Si(100)-2×1 fully covered by Cl-Si-Si-Cl dimers, one impact of a neutral 25 eV He atom, normal incidence, aim point 0.1 Å from the highest-lying Si, line–atom distances 0.75 Å (Cl, 1.9 Å above top) and 0.10 Å (Si, at top), 0 K slab / PBEsol on r2SCAN geometries (remark: not checked against measurements; one trajectory, not a mean) / reaction energy for initial slab + free projectile → relaxed slab + outgoing species at rest: 3.59 eV
reconstructed F-terminated a-SiO2 surface, one impact of a neutral 5 eV O atom, 0° incidence (along the normal), aimed 0.1 Å from the top Si atom, passing an F 0.8 Å above the top at 0.89 Å and an Si 0.4 Å below the top at 0.10 Å, slab temperature 0 K / r2SCAN+rVV10 on r2SCAN geometries (remark: not checked against measurements; one trajectory, not a mean; a learned potential made the glass) / lasting energy change of the relaxed slab holding the O and whatever left it, at rest, relative to the untouched slab and the free projectile: -1.01 eV
rearranged amorphous Si3N4 with F and NH, one impact of a neutral 5 eV O atom, perpendicular incidence, path 1.77 Å from H lying 0.7 Å above the top and 1.30 Å from N lying at the top itself, slab temperature 0 K / r2SCAN+rVV10 on r2SCAN geometries (remark: not checked against measurements; one trajectory, not a mean; a learned potential made the glass) / lasting energy change of the relaxed slab holding the O and whatever left it, at rest, relative to the untouched slab and the free projectile: -1.13 eV
fluorinated monoclinic HfO2(-111), with 18.3 F per nm², after 4.6 exchanges per nm² of O for 2 F, one impact of a neutral 50 eV Ar atom, incident along the normal, on a line that passes 0.85 Å from F 2.1 Å below the top and 1.61 Å from Hf 2.9 Å below the top, slab at 0 K / RPBE on r2SCAN geometries (remark: not checked against measurements; one trajectory, not a mean; too near zero to tell its sign) / reaction energy for initial slab + free projectile → relaxed slab + outgoing species at rest: 0.06 eV